Calculated properties

When vanadium-site Rh (site 2 of 3) in Ba2V3O9 (P2_1) (substituted fraction x = 1/6) is calculated with DFT (r2SCAN), the computed E_gap (HOMO-LUMO) is 0.728 eV.

When a neutral missing Pt atom (site 3 of 3) in Pt5S4Se6 (P-3m1) (calculated in a cell of 60 atoms) is calculated with GFN1-xTB (tight binding), the computed E_gap (HOMO-LUMO) is 0.000 eV.

We ran DFT (LDA) on Sn3Si4Ge7 (Imm2) and found that its computed E_gap (HOMO-LUMO) is 0.042 eV.

When a neutral missing Ge atom in CaIrO3-type MnGeO3 (calculated in a cell of 30 atoms) is calculated with DFT (PBEsol) (remark: not the ground state), the computed E_gap (HOMO-LUMO) is 0.082 eV.

When Ga-site Cd (next to 1 Ga and 3 Se) in a sheet of Ga3TeSeS (substituted fraction x = 1/18) is calculated with hybrid DFT (HSE06), the computed E_gap (HOMO-LUMO) is 0.000 eV.

We ran DFT (LDA) on P substituting for Cu in Cu2CdSnTe4 (I-42m) (1 in 8) and found that its computed E_gap (HOMO-LUMO) is 0.000 eV.

We ran vdW-DF-C09 on S-site N (site 2 of 2) in SeS (P2_12_12_1) (substituted fraction x = 1/16) and found that its computed E_gap (HOMO-LUMO) is 0.308 eV.

We ran DFT (LDA) on a neutral Na interstitial in Na5H4F (R-3m) (calculated in a cell of 30 atoms) and found that its computed E_gap (HOMO-LUMO) is 0.000 eV.

When Cu-site Bi in stannite-type Cu2ZnSnS4 (substituted fraction x = 1/10) is calculated with optB86b-vdW, the computed E_gap (HOMO-LUMO) is 0.000 eV.

We ran hybrid DFT (HSE06) on Cl substituting for S (site 5 of 7) in Cd5Zn3S7Se (P3m1) (1 in 21) and found that its computed E_gap (HOMO-LUMO) is 0.000 eV.

We ran GAM on Cu2Ti3O8 (C2/m) (remark: not the ground state) and found that its computed E_gap (HOMO-LUMO) is 0.000 eV.

When Ga-site Cd (site 2 of 2) in GaSH (P1) (substituted fraction x = 1/8) is calculated with SOGGA11-X, the computed E_gap (HOMO-LUMO) is 2.114 eV, the net spin magnetic moment per cell is 1 μ_B and the maximum spin magnetic moment on a single atom is 0.176 μ_B.

When As substituting for N in In4NP3 (Amm2) (1 in 4) is calculated with hybrid DFT (HSE06), the computed E_gap (HOMO-LUMO) is 0.085 eV.

We ran HISS on Sb-site Ge (site 2 of 2) in Rb3KAg2Sb2 (Pm) (substituted fraction x = 1/8) and found that its computed E_gap (HOMO-LUMO) is 0.973 eV, its net spin magnetic moment per cell is 1 μ_B and its maximum spin magnetic moment on a single atom is 0.264 μ_B.

When As-site Se in CdSnAs2 (P-4m2) (substituted fraction x = 1/16) is calculated with hybrid DFT (HSE06), the computed E_gap (HOMO-LUMO) is 0.000 eV.

When Si-site Al (site 9 of 10) in SnGeSi10 (P3m1) (substituted fraction x = 1/40) is calculated with DFT (PBEsol), the computed E_gap (HOMO-LUMO) is 0.000 eV.

We ran PBEsol+D3 on a neutral missing In atom (site 2 of 2) in In3Ga5Sb8 (P-4m2) (calculated in a cell of 32 atoms) and found that its computed E_gap (HOMO-LUMO) is 0.000 eV.

When C substituting for N (site 2 of 4) in Ga6AlN7 (I-4m2) (7.14% C) is calculated with hybrid DFT (HSE06), the computed E_gap (HOMO-LUMO) is 0.000 eV.

When Te-site Se (4-fold site) in Ti4SnTe8 (R-3m) (substituted fraction x = 1/16) is calculated with r2SCAN+D3(BJ)-ATM, the computed E_gap (HOMO-LUMO) is 0.000 eV.

When a neutral Se vacancy (site 6 of 8) in Hf2ZrTiSe8 (P1) (24-atom cell) is calculated with vdW-DF2, the computed E_gap (HOMO-LUMO) is 0.000 eV.

We ran DD-r2SCANH on Cl-site Te (site 1 of 2) in Rb4Cl3Br (I4/mmm) (substituted fraction x = 1/15) and found that its computed E_gap (HOMO-LUMO) is 3.700 eV and its net spin magnetic moment per cell is 1 μ_B.

We ran RS-DDH on a neutral B vacancy (site 1 of 2) in Ba2YB2O6Cl (P21/m) (48-atom cell) and found that its computed E_gap (HOMO-LUMO) is 3.185 eV, its net spin magnetic moment per cell is 1 μ_B and its maximum spin magnetic moment on a single atom is 0.344 μ_B.

When Sr-site Rb in Sr2SnO4 (Cmce) (substituted fraction x = 1/8) is calculated with r2SCAN+D3(BJ), the computed E_gap (HOMO-LUMO) is 0.729 eV.

When InGa6P2As5 (Imm2) is calculated with optB88-vdW, the computed E_gap (HOMO-LUMO) is 0.000 eV.

When SnSi4 (Cm) is calculated with r2SCAN+rVV10, the computed E_gap (HOMO-LUMO) is 0.173 eV.

We ran N12 on a neutral Si-on-Cr antisite defect in CrSi2 (Fddd) (calculated in a cell of 36 atoms) and found that its computed E_gap (HOMO-LUMO) is 0.000 eV.

When a neutral Ga vacancy (next to 3 P and 1 S) in In2Ga3P3S3 (Pm) (33-atom cell) is calculated with hybrid DFT (HSE06), the computed E_gap (HOMO-LUMO) is 0.000 eV.

When neutral H at an interstitial site in Tl3OAt (P6_3/mmc) (calculated in a cell of 30 atoms) is calculated with SOGGA11, the computed E_gap (HOMO-LUMO) is 0.028 eV.

When Y-site Au (site 4 of 4) in Ba3Y4O9 (R3) (25% Au doping) is calculated with RS-DDH, the computed E_gap (HOMO-LUMO) is 2.996 eV, the net spin magnetic moment per cell is 2 μ_B and the maximum spin magnetic moment on a single atom is 0.930 μ_B.

When Ca-site vanadium in powellite (CaMoO4) (substituted fraction x = 1/8) is calculated with hybrid DFT (HSE06), the computed E_gap (HOMO-LUMO) is 2.414 eV, the net spin magnetic moment per cell is 3 μ_B and the maximum spin magnetic moment on a single atom is 2.375 μ_B.

We ran DD-PBE0 on Ge-site Na in Ge2N2O (Cm) (substituted fraction x = 1/12) and found that its computed E_gap (HOMO-LUMO) is 2.281 eV, its net spin magnetic moment per cell is 3 μ_B and its maximum spin magnetic moment on a single atom is 0.710 μ_B.

When Si substituting for Ge in Ag2ZnGeTe4 (I-4) (1 in 4) is calculated with AM05, the computed E_gap (HOMO-LUMO) is 0.180 eV.